Computed values

NiAl (space group P4/mmm) (under -1% of biaxial strain in the (001) plane) was studied in r²SCAN, where its DOS near EF (about ±0.4 eV) equals 0.428 states/eV per atom.
Within PBEsol, As substituting for Ge (next to 2 Si and 2 Sn) in SnSi2Ge3 (space group I-4m2) (under +1% of biaxial strain in the (001) plane, 1 in 15) is found to have a unit-cell edge length a of 4.085 Å, a lattice parameter c of 17.11 Å, a mean dopant–neighbour distance over the 4 closest atoms of 2.560 Å and a volume change per atom of 0.016 %.
A two-dimensional structure of Bi₂STe₂ was studied in HSE06@PBE, where its VBM depth below vacuum equals 5.78 eV.
the (1 0 0) NiCu₄ surface (space group No. 12) (thickness t = 3.6 Å) was studied in LDA, where its surface energy equals 2.17 J/m2.
Within PBE, a neutral V vacancy in VNiSi (space group F-43m) (24-atom cell) is found to have a mean outward displacement of first-shell atoms from the defect site of 0.066 Å and a largest displacement of a host atom of 0.066 Å.
A substitutional titanium impurity at the scandium site (site 1 of 3) in Sc₅InN₆ (space group No. 65) (substituted fraction x = 1/10) was studied in r²SCAN, where its unit-cell edge length a equals 4.512 Å, its length of lattice vector b equals 13.57 Å, its lattice parameter c equals 4.502 Å, its mean dopant–neighbour distance over the 6 closest atoms equals 2.178 Å and its volume change per atom equals -1.710 %.
the (0 1 0) Li₂LuBiS₄ surface (space group No. 12) (thickness t = 9.6 Å) was studied in PW91, where its CBM depth below vacuum equals 3.67 eV.
A neutral fluorine interstitial in rutile-type vanadium(II) fluoride ((001)-oriented, in-plane biaxial strain of +0.5%, supercell size 24 atoms) was studied in PBEsol, where its largest displacement of a host atom equals 1.134 Å.
Within PBEsol, a (110)-oriented slab of indium antimonide (thickness ~9 Å, N replacing the outermost Sb atoms) is found to have a vacuum work function of 4.54 eV.
Within PBEsol, Al3GaP2As2 (space group Pm) is found to have a static dielectric constant of 11.7.
A substitutional zinc impurity at the copper site (site 1 of 2) in Cu₄InGa₃O₈ (space group No. 10) (substituted fraction x = 1/8) was studied in r²SCAN, where its ΔE_sub equals 0.42 eV.
the (112̄0) HfZrNbN₃ surface (space group No. 156) (thickness t = 9.6 Å) was studied in PBE, where its nearest-neighbor distance averaged over all atoms equals 2.143 Å, its film thickness (nucleus to nucleus) equals 8.019 Å and its min. internuclear distance equals 2.024 Å.
A neutral vacancy on the copper sublattice in CuSnF₆ (space group No. 2) (relative to the pure elements, supercell of 32 atoms) was studied in PBEsol, where its formation energy equals 4.32 eV.
A two-dimensional structure of GeSSe (space group No. 156) (N = 3 layers) was studied in PBE+D3 (remark: doubtful), where its vacuum work function equals 5.95 eV.
IrRh2Al3 (space group Cmmm) was studied in PBE (remark: doubtful), where its DOS near EF (about ±0.4 eV) equals 0.276 states/eV per atom.
Within MACE-MPA-0 (machine-learned potential), ordered PtSi₀.₂₅Ge₀.₇₅ (space group No. 6) is found to have a cell volume per atom of 16.4 Å³/atom.
Within PET-OMAD-S (machine-learned potential), the (112̄0) hafnium monosilicide surface (space group No. 194) (thickness t = 3.7 Å) is found to have a surface energy of 1.61 J/m2.
Within rev-vdW-DF2, a two-dimensional structure of chromium(III) oxychloride (space group No. 59) (N = 2 layers) is found to have a CBM depth below vacuum of 5.17 eV.
YInAl₂O₆ (space group No. 44) was studied in PBE, where its ρ equals 5.666 g/cm3, its nearest-neighbor distance averaged over all atoms equals 1.963 Å, its unit-cell edge length a equals 5.287 Å, its length of lattice vector b equals 7.555 Å, its lattice parameter c equals 5.189 Å and its average distance from Y to its 5 nearest neighbors equals 2.307 Å.
A neutral oxygen interstitial in zircon-type lutetium phosphate (space group No. 141) (36-atom simulation cell) was studied in PBEsol, where its largest displacement of a host atom equals 0.783 Å.
Within LDA, Ta₂Sn₂S₆TeSe (space group No. 156) is found to have a DOS near EF (about ±0.4 eV) of 0.368 states/eV per atom.
Within PBE, AlBN2 (space group P3m1) is found to have a unit-cell edge length a of 2.863 Å, a lattice parameter c of 9.410 Å, a ρ of 3.272 g/cm3, a nearest-neighbor distance averaged over all atoms of 1.666 Å and a min. internuclear distance of 1.521 Å.
the (1 0 0) TiPtSi₂ surface (space group No. 31) (thickness t = 4.0 Å) was studied in r²SCAN, where its surface energy equals 1.21 J/m2.
Within SevenNet-0 (machine-learned potential), ordered Mg₀.₆Zn₀.₄O (space group No. 12) is found to have a shear modulus (VRH average) of 76.68 GPa, a Young's modulus (Voigt–Reuss–Hill average) of 197.3 GPa, a νH of 0.287, a speed of sound (longitudinal, polycrystalline) of 7.324 km s⁻¹, a speed of sound (shear waves, polycrystal) of 4.004 km s⁻¹ and a Debye temperature derived from elastic moduli of 620.1 K.